[r2SCAN+U] zeta-vanadium(V) oxide: D_calc = 3.46 g/cm³, formation energy ΔEcp relative to the most competing phases = 30 meV/atom [observed: V2O5 (Pmmn): density = 3358 kg/m³]
[r2SCANh] EuSc22HfTe12S24 (space group #25): D_calc = 3.93 g/cm³, formation energy ΔEcp relative to the most competing phases = 41 meV/atom
[DFT-r2SCAN] LaPdGa (space group #62): D_calc = 8.03 g/cm³, formation energy ΔEcp relative to the most competing phases = -27 meV/atom, cohesive energy (E_coh) = 4.51 eV per atom, density of states at the Fermi level = 0.42 per eV per atom
[r2SCAN+rVV10] CsNi3In4 (space group R-3m): D_calc = 6.91 g/cm³, formation energy ΔEcp relative to the most competing phases = 28 meV/atom, cohesive energy (E_coh) = 3.47 eV per atom, density of states at the Fermi level = 0.68 per eV per atom
[DFT-r2SCAN] RbSc4S6 (space group #12): D_calc = 3.06 g/cm³, formation energy ΔEcp relative to the most competing phases = 5 meV/atom, cohesive energy (E_coh) = 5.29 eV per atom, density of states at the Fermi level = 0.24 per eV per atom
[DFT-r2SCAN] Ba4Nb3F20 (space group Cc): D_calc = 4.55 g/cm³, formation energy ΔEcp relative to the most competing phases = 41 meV/atom, cohesive energy (E_coh) = 5.39 eV per atom
[DFT-r2SCAN] La3O4Cl (space group #123): D_calc = 5.49 g/cm³, formation energy ΔEcp relative to the most competing phases = 58 meV/atom, cohesive energy (E_coh) = 6.62 eV per atom
[DFT-r2SCAN] CuV2O5 (space group #59): D_calc = 3.76 g/cm³, formation energy ΔEcp relative to the most competing phases = 22 meV/atom, cohesive energy (E_coh) = 5.60 eV per atom
[DFT-r2SCAN] BaTiN2 (space group R3): D_calc = 4.53 g/cm³, formation energy ΔEcp relative to the most competing phases = 178 meV/atom, cohesive energy (E_coh) = 5.42 eV per atom
[DFT-r2SCAN] Re2PtC (space group P63/mmc): D_calc = 19.21 g/cm³, cohesive energy (E_coh) = 6.77 eV per atom, density of states at the Fermi level = 0.649 per eV per atom
[DFT-r2SCAN] Zr7SiAs6 (space group #148): D_calc = 6.52 g/cm³, formation energy ΔEcp relative to the most competing phases = 61 meV/atom, cohesive energy (E_coh) = 5.62 eV per atom, density of states at the Fermi level = 0.37 per eV per atom
[r2SCAN+rVV10] Ba6RuSb2 (space group #225): D_calc = 5.60 g/cm³, cohesive energy (E_coh) = 3.45 eV per atom, density of states at the Fermi level = 0.432 per eV per atom
[DFT-r2SCAN] La2CoVO6 (space group #14): D_calc = 6.68 g/cm³, formation energy ΔEcp relative to the most competing phases = 37 meV/atom, cohesive energy (E_coh) = 6.41 eV per atom
[r2SCAN+rVV10] LaGdBi14Te16Se16 (space group P1): D_calc = 7.21 g/cm³, formation energy ΔEcp relative to the most competing phases = 64 meV/atom, cohesive energy (E_coh) = 3.11 eV per atom
[DFT-r2SCAN] LiTlZr2S4 (space group #166): D_calc = 5.16 g/cm³, formation energy ΔEcp relative to the most competing phases = 24 meV/atom, cohesive energy (E_coh) = 4.91 eV per atom, density of states at the Fermi level = 0.43 per eV per atom
[DFT-r2SCAN] LiZn7Ti8N16 (space group #1): D_calc = 4.65 g/cm³, formation energy ΔEcp relative to the most competing phases = 67 meV/atom, cohesive energy (E_coh) = 4.96 eV per atom, density of states at the Fermi level = 0.31 per eV per atom
[DFT-r2SCAN] Ho3Sb5O12 (space group I-43m): D_calc = 6.95 g/cm³, formation energy ΔEcp relative to the most competing phases = -44 meV/atom
[r2SCAN+U+rVV10] Ni2GeTc2TeO14 (space group #163): D_calc = 4.91 g/cm³, formation energy ΔEcp relative to the most competing phases = 11 meV/atom
[DFT-r2SCAN] Ba4TiO6 (space group #139): D_calc = 5.97 g/cm³, formation energy ΔEcp relative to the most competing phases = 17 meV/atom, cohesive energy (E_coh) = 5.80 eV per atom
[r2SCAN+rVV10] TaNClF (space group #12): D_calc = 5.39 g/cm³, cohesive energy (E_coh) = 5.87 eV per atom
[DFT-r2SCAN] Os3Ir (space group P63/mmc): D_calc = 22.56 g/cm³, formation energy ΔEcp relative to the most competing phases = -3 meV/atom, cohesive energy (E_coh) = 7.81 eV per atom, density of states at the Fermi level = 0.60 per eV per atom
[DFT-r2SCAN] Co15Ge2Si3 (space group #139): D_calc = 8.48 g/cm³, formation energy ΔEcp relative to the most competing phases = 14 meV/atom, cohesive energy (E_coh) = 4.78 eV per atom, density of states at the Fermi level = 0.61 per eV per atom
[r2SCAN+D4] La3N2F2 (space group R-3m): D_calc = 6.39 g/cm³, formation energy ΔEcp relative to the most competing phases = 75 meV/atom, density of states at the Fermi level = 0.18 per eV per atom
[r2SCAN+rVV10] GaSe (space group P-6m2): D_calc = 5.02 g/cm³, formation energy ΔEcp relative to the most competing phases = -91 meV/atom, cohesive energy (E_coh) = 3.53 eV per atom [observed: GaSe (hexagonal, layered): density = 5.03 g/cm³]
[DFT-r2SCAN] CaBiZnO2(PO4) (space group #62): D_calc = 5.49 g/cm³, cohesive energy (E_coh) = 4.94 eV per atom
[r2SCAN+rVV10] NaSr2Mg2O2F5 (space group #139): D_calc = 4.08 g/cm³, formation energy ΔEcp relative to the most competing phases = 162 meV/atom, cohesive energy (E_coh) = 5.05 eV per atom
[r2SCAN+U] Ag11V12O36 (space group #5): D_calc = 4.60 g/cm³, formation energy ΔEcp relative to the most competing phases = 15 meV/atom, density of states at the Fermi level = 0.14 per eV per atom
[DFT-r2SCAN] Nb2Si (space group #62): D_calc = 7.18 g/cm³, formation energy ΔEcp relative to the most competing phases = 10 meV/atom, cohesive energy (E_coh) = 6.49 eV per atom, density of states at the Fermi level = 0.35 per eV per atom
[DFT-r2SCAN] Ba3SnGe3Se (space group #12): D_calc = 5.26 g/cm³, cohesive energy (E_coh) = 4.03 eV per atom
[DFT-r2SCAN] Ti6Fe7Al16 (space group Fm-3m): D_calc = 4.42 g/cm³, formation energy ΔEcp relative to the most competing phases = 51 meV/atom, cohesive energy (E_coh) = 4.41 eV per atom, density of states at the Fermi level = 0.46 per eV per atom
[DFT-r2SCAN] ScTi3Ni3Pt9 (space group #123): D_calc = 15.29 g/cm³, formation energy ΔEcp relative to the most competing phases = 25 meV/atom, cohesive energy (E_coh) = 6.09 eV per atom
[DFT-r2SCAN] Cu3SbTe4 (space group P-43m): D_calc = 6.14 g/cm³, formation energy ΔEcp relative to the most competing phases = 15 meV/atom, cohesive energy (E_coh) = 3.00 eV per atom, density of states at the Fermi level = 0.31 per eV per atom